Computed values

compound & symmetry & case & method & remark & result \\
\hline
Cu₃AsTe₂Se₂ & C2, no. 5 & [001] axis strained uniaxially by +1% & DFT (PBEsol) & without LO-TO splitting & highest optical phonon frequency at Γ 220 cm-1 \\
Zr3N2O3 & Cmcm & - & r2SCAN meta-GGA & - & ρ 5.064 g/cc; mean nearest-neighbor separation 2.105 Å; cell length a 4.048 Å; cell length b 10.64 Å; lattice parameter c 10.65 Å; ⟨dNN⟩ (Zr site, 6-fold coordination) 2.156 Å \\
Sr₂BiSbO₆ & R3̄, no. 148 & - & mBJ & - & orientationally averaged effective hole mass (harmonic average) 1.082 m_e \\
BaZnOTe & P3m1 & - & DFT (PBEsol) & - & calculated band-gap energy 1.9 eV \\
HfZrPdZn & P4mm & - & r2SCAN meta-GGA & - & ρλ figure of merit for basal-plane transport 12.91 10⁻¹⁶ Ω m²; out-of-plane (c-axis) ρλ product 11.47 10⁻¹⁶ Ω m² \\
CaPdAg₄ & F4̄3m, no. 216 & (111)-plane biaxial strain: +1%, cell clamped out of plane & HSE06 hybrid DFT & - & density of states within about 0.2 eV of the Fermi energy 0.255 states/eV per atom; energy difference ΔE with respect to the unstrained lattice 2.006 meV per atom; average in-plane stress (σxx + σyy)/2 (tensile > 0) 1.596 GPa \\
InAl2N3 & I-4m2 & +1% biaxial strain in the (001) plane, other dimensions held & r2SCAN meta-GGA & - & calculated smallest direct gap 2.130 eV \\
HfNb₂C₂ & Immm, no. 71 & - & HSEsol+SOC & - & calculated band-gap energy 0.0 eV \\
Cd₄LaY & F4̄3m, no. 216 & constrained to the Mg₄LaY lattice & r2SCAN+SOC & - & density of states within about 0.2 eV of the Fermi energy 0.787 states/eV per atom \\
CaAg₄Zn₂ & I4/mmm, no. 139 & - & DFT (PBEsol) & - & ΔEf -0.2 eV per atom \\
Cu7Ge & Fm-3m & +1.5% shear strain between [110] and [001] & DFT (PBEsol) & - & electron-phonon coupling constant λ 0.183; 300 K electron mean free path 20.44 nm \\
Pd₅SiP & P4/mmm, no. 123 & - & DFT-LDA & - & ΔEf -0.5 eV per atom \\
Mg3Rh2PdIn3 & P-62m & - & r2SCAN meta-GGA & - & ρ 7.620 g/cc; mean nearest-neighbor separation 2.744 Å; cell length a 7.607 Å; lattice parameter c 3.173 Å; ⟨dNN⟩ (Pd site, 11-fold coordination) 2.822 Å \\
LaAg₂GeSi & I4mm, no. 107 & ε_biax = +1.2% in the (001) plane & r2SCAN meta-GGA & without LO-TO splitting & highest optical phonon frequency at Γ 347 cm-1 \\
Cu₂Al₃ & P3̄m1, no. 164 & - & EAM (force field) & - & average volume per atom 16 Å3/atom \\
Zr₆CN₅ & P3̄m1, no. 164 & constrained to the Ti₆CN₅ lattice & mBEEF & - & density of states within about 0.4 eV of the Fermi energy 0.235 states/eV per atom \\